- dissociative attachment of a free electron to CF$_2$I (gas phase, products CF$_2$⁻ and I): PBE0-D3(BJ)//ωB97X-D3(BJ) (remark: not checked against measurements) thermodynamic threshold energy at 0 K 0.78 eV
- gas-phase ion-pair formation e⁻ + nBuOH → CH3CH2CH2CH2O⁺ (rearranged) + H⁻ + e⁻, parent molecule: 1-butanol: CCSD(T)//ωB97X-D3(BJ) (remark: not checked against measurements) thermodynamic threshold energy at 0 K 9.78 eV
- the gas-phase dissociative ionization e⁻ + IrOBr2 → IrOBr + Br⁺ + 2 e⁻: CCSD(T)//ωB97X-D3(BJ) (remark: not checked against measurements; some of this molecule's thresholds have a large triples correction; includes a large, rough spin-orbit shift; spin-contaminated) thermodynamic threshold energy at 0 K 14.10 eV
- the gas-phase dissociative ionization e⁻ + ReF6 → ReF5 + F⁺ + 2 e⁻: PBE0-D3(BJ)//ωB97X-D3(BJ) (remark: not checked against measurements) thermodynamic threshold energy at 0 K 21.34 eV
- the gas-phase dissociative ionization e⁻ + Nb(NtBu)(OH)2 → Nb(OH)2⁺ + NtBu + 2 e⁻: ωB97M-V//ωB97X-D3(BJ) (remark: not checked against measurements) thermodynamic threshold energy at 0 K 11.99 eV
- the gas-phase ion-pair formation e⁻ + InMe2(SH) → InMe(SH)⁺ + CH3⁻ + e⁻: B2GP-PLYP-D3(BJ)//ωB97X-D3(BJ) (remark: not checked against measurements) thermodynamic threshold energy at 0 K 9.15 eV
- dissociative attachment process e + As(O)H → O⁻ + AsH in the gas phase: ωB97M-V//ωB97X-D3(BJ) (remark: not checked against measurements) thermodynamic threshold energy at 0 K 3.09 eV
- the gas-phase dissociative ionization e⁻ + AlMe(SMe) → AlMe + SMe⁺ + 2 e⁻: r2SCAN-D4//ωB97X-D3(BJ) (remark: not checked against measurements) thermodynamic threshold energy at 0 K 11.65 eV